Within PBEsol+DMFT, the (100) Ti<sub>2</sub>VC<sub>3</sub> surface (#139) (film thickness 4.5 Å) is found to have a maximum dynamically screened moment of a d shell in the paramagnetic state of 0.120 μB, a maximum short-time (τ = 0) d-shell moment of 1.769 μB and a ratio of the quasiparticle effective mass to the band mass of 1.106. Within PBEsol+DMFT, Ti<sub>4</sub>Ag<sub>5</sub>Au (#38) is found to have a maximum dynamically screened moment of a d shell in the paramagnetic state of 0.616 μB, a maximum short-time (τ = 0) d-shell moment of 1.782 μB and a ratio of the quasiparticle effective mass to the band mass of 1.561. the (10-10) Co<sub>5</sub>Al surface (#189) (film thickness 11.2 Å) was studied in PBEsol+DMFT, where its maximum dynamically screened moment of a d shell in the paramagnetic state equals 1.118 μB, its maximum short-time (τ = 0) d-shell moment equals 1.677 μB and its ratio of the quasiparticle effective mass to the band mass equals 2.590. CoVS<sub>3</sub> (#11) was studied in PBEsol+DMFT, where its maximum dynamically screened moment of a d shell in the paramagnetic state equals 0.476 μB, its maximum short-time (τ = 0) d-shell moment equals 1.877 μB and its ratio of the quasiparticle effective mass to the band mass equals 1.444. VGe<sub>3</sub>O<sub>8</sub> (#71) was studied in PBEsol+DMFT, where its maximum dynamically screened moment of a d shell in the paramagnetic state equals 1.009 μB and its maximum short-time (τ = 0) d-shell moment equals 1.542 μB. Within PBEsol+DMFT, the (100) Rh<sub>3</sub>Ni surface (#139) (film thickness 5.6 Å) is found to have a maximum dynamically screened moment of a d shell in the paramagnetic state of 0.328 μB, a maximum short-time (τ = 0) d-shell moment of 1.311 μB and a ratio of the quasiparticle effective mass to the band mass of 1.531. Within PBEsol+DMFT, TaMoSi (#62) is found to have a maximum dynamically screened moment of a d shell in the paramagnetic state of 0.139 μB, a maximum short-time (τ = 0) d-shell moment of 1.718 μB and a ratio of the quasiparticle effective mass to the band mass of 1.064. Within PBEsol+DMFT, FeSi<sub>2</sub> (#123) is found to have a maximum dynamically screened moment of a d shell in the paramagnetic state of 0.189 μB and a maximum short-time (τ = 0) d-shell moment of 1.572 μB. Within PBEsol+DMFT, TiBr<sub>2</sub>I (#40) is found to have a maximum dynamically screened moment of a d shell in the paramagnetic state of 0.667 μB and a maximum short-time (τ = 0) d-shell moment of 1.498 μB. V12As3P (Fm-3) was studied in PBEsol+DMFT, where its maximum dynamically screened moment of a d shell in the paramagnetic state equals 0.126 μB, its maximum short-time (τ = 0) d-shell moment equals 1.851 μB and its ratio of the quasiparticle effective mass to the band mass equals 1.254. Within PBEsol+DMFT, Ba<sub>2</sub>NiSbO<sub>6</sub> (#225) is found to have a maximum dynamically screened moment of a d shell in the paramagnetic state of 0.698 μB and a maximum short-time (τ = 0) d-shell moment of 1.407 μB. inverse Heusler Fe<sub>2</sub>CoGe was studied in PBEsol+DMFT, where its maximum dynamically screened moment of a d shell in the paramagnetic state equals 2.491 μB and its maximum short-time (τ = 0) d-shell moment equals 2.707 μB.